Calculated properties

Q: What does r²SCAN+rVV10 give for BeS2Zn (R3m)?
A: The formation enthalpy is -1.06 eV/atom.

Q: What does DFT-PBEsol give for N11P6Rb3 (P4132)?
A: The formation enthalpy is -0.72 eV/atom.

Q: What does hybrid DFT (HSE06) give for GeS2Sn (R3m)?
A: The calculated minimum vertical gap between the valence and conduction bands is 2.25 eV.

Q: What does DFT (r2SCAN) give for Li8Sb(01-11) (P-3m1)?
A: The E_surf is 0.60 J/m^2.